{"compound": "a-InGaZnO4 at a low density of 5.24 g/cm³", "system": "O atom (neighbours Ga at 1.86 Å (which has 4 O), Ga at 1.86 Å (4 O), In at 2.17 Å (5 O)), defect-free, quenched sample 3", "method": "LAK ΔSCF on r²SCAN geometries", "remark": "not checked against measurements; a learned potential made the glass", "XPS chemical shift ΔE_b of the O 1s level relative to its mean in the defect-free film [eV]": 0.08}